Formula  System  Theory  Result
hydroxylated bixbyite In2O3(111) with 3.4 bridging OH/nm²  reaction O-Sn(tBu)(NMe2)2* + H2O → O-Sn(tBu)(NMe2)(OH)* + HNMe2 (co-reactant's ligand exchange; following O-H* + Sn(tBu)(NMe2)3 → O-Sn(tBu)(NMe2)2* + HNMe2; the grafted Sn is bonded to one O of the surface), surface cell area 1.78 nm²  r2SCAN+rVV10  d(Sn-O) of the new bond, product 1.98 angstrom
bare HfO2(-111) in the monoclinic phase  reaction Sn(NMe2)4 → Sn(NMe2)3* + NMe2* (dissociative adsorption), surface cell area 1.31 nm²  r2SCAN+rVV10  d(Sn-O) of the new bond, product 1.98 angstrom; d(N-Hf) of the new bond, product 2.13 angstrom